Simulation summary

Calculations on a Ga atom (neighbours O at 1.80, 1.85 and 1.93 Å; nearest metal In at 2.99 Å; 1.68 Å from the defect) with the most spin in its sphere at an O vacancy with one H 2.3 Å away (charge 0; as H on metal; the missing O was bonded to 2 In and 1 Ga; the metals nearest to the vacant site are Ga at 1.7 Å, In at 1.8 Å, In at 2.5 Å, Ga at 2.9 Å and Zn at 3.1 Å) in In-Ga-Zn oxide (amorphous, 2:3:1 metal atomic ratio) with HSE06 on r²SCAN geometries (remark: not checked against measurements; a learned potential made the glass; this method's Ga and In couplings were 30 to 70% too small in two measured radicals; the isotropic part lacks core polarization; this form is never the stable one in HSE06) yield an isotropic component of the ⁶⁹Ga hyperfine coupling tensor of 860 MHz, a ⁶⁹Ga principal hyperfine coupling (smallest in magnitude) of 816 MHz, a principal ⁶⁹Ga hyperfine coupling constant of intermediate magnitude of 818 MHz and a largest-magnitude principal value of the ⁶⁹Ga hyperfine tensor of 945 MHz.
Calculations on a Ga atom (neighbours O at 1.89, 1.92, 2.09 and 2.09 Å; nearest metal Ga at 3.05 Å; 1.76 Å from the defect) with the most spin in its sphere at an O vacancy with one H 2.5 Å away (charge 0; as H on metal; the missing O was bonded to 3 Ga; the metals nearest to the vacant site are Ga at 1.8 Å, Ga at 1.8 Å, Ga at 2.5 Å, Ga at 3.1 Å and Ga at 3.4 Å) in amorphous Ga2O3 with r²SCAN (remark: not checked against measurements; a learned potential made the glass; this method's Ga and In couplings were 30 to 70% too small in two measured radicals; the isotropic part lacks core polarization; this form is never the stable one in HSE06) yield an isotropic component of the ⁶⁹Ga hyperfine coupling tensor of 2699 MHz, a ⁶⁹Ga principal hyperfine coupling (smallest in magnitude) of 2638 MHz, a principal ⁶⁹Ga hyperfine coupling constant of intermediate magnitude of 2641 MHz and a largest-magnitude principal value of the ⁶⁹Ga hyperfine tensor of 2818 MHz.
Calculations on a Ga atom (neighbours O at 1.84, 1.85 and 1.85 Å; H at 1.67 Å; nearest metal Zn at 2.86 Å; 1.67 Å from the defect) at an O vacancy holding one H (charge 0; as H on metal; the missing O was bonded to 2 Ga and 1 Zn; nearest metals Ga at 2.1 Å, Ga at 2.5 Å, Zn at 2.7 Å, Ga at 3.4 Å and In at 3.4 Å) in amorphous InGaZnO4 of low density (5.24 g/cm³) with HSE06 on r²SCAN geometries (remark: not checked against measurements; a learned potential made the glass; this method's Ga and In couplings were 30 to 70% too small in two measured radicals; the isotropic part lacks core polarization; this form is never the stable one in HSE06) yield an isotropic component of the ⁶⁹Ga hyperfine coupling tensor of 312 MHz, a ⁶⁹Ga principal hyperfine coupling (smallest in magnitude) of 296 MHz, a principal ⁶⁹Ga hyperfine coupling constant of intermediate magnitude of 297 MHz and a largest-magnitude principal value of the ⁶⁹Ga hyperfine tensor of 343 MHz.
Calculations on a Ga atom (neighbours O at 1.86, 1.89 and 1.95 Å; nearest metal Ga at 3.07 Å; 1.87 Å from the defect) with the most spin in its sphere at an O vacancy (charge +1; the missing O was bonded to 3 Ga; nearest metals Ga at 1.9 Å, Ga at 2.1 Å, Ga at 2.9 Å, Ga at 3.0 Å and Zn at 3.5 Å) in amorphous Ga-Zn-O with Ga:Zn = 5:1 with HSE06 on r²SCAN geometries (remark: not checked against measurements; a learned potential made the glass; this method's Ga and In couplings were 30 to 70% too small in two measured radicals; the isotropic part lacks core polarization; this form is never the stable one in HSE06) yield an isotropic component of the ⁶⁹Ga hyperfine coupling tensor of 2719 MHz, a ⁶⁹Ga principal hyperfine coupling (smallest in magnitude) of 2648 MHz, a principal ⁶⁹Ga hyperfine coupling constant of intermediate magnitude of 2649 MHz and a largest-magnitude principal value of the ⁶⁹Ga hyperfine tensor of 2860 MHz.
With r²SCAN, we obtain for a Ga atom (neighbours O at 1.85, 1.91, 1.96 and 2.14 Å; nearest metal Ga at 2.79 Å; 1.73 Å from the defect) with the most spin in its sphere at an O vacancy (charge +1; the missing O was bonded to 2 Ga and 1 Zn; nearest metals Ga at 1.7 Å, Zn at 2.3 Å, Ga at 3.1 Å, Ga at 3.3 Å and Ga at 3.4 Å) in amorphous Ga-Zn-O with Ga:Zn = 2:1 (remark: not checked against measurements; a learned potential made the glass; it may ionize in a larger cell; this method's Ga and In couplings were 30 to 70% too small in two measured radicals; the isotropic part lacks core polarization; this form is never the stable one in HSE06) an isotropic component of the ⁶⁹Ga hyperfine coupling tensor of 2853 MHz, a ⁶⁹Ga principal hyperfine coupling (smallest in magnitude) of 2794 MHz, a principal ⁶⁹Ga hyperfine coupling constant of intermediate magnitude of 2795 MHz and a largest-magnitude principal value of the ⁶⁹Ga hyperfine tensor of 2971 MHz.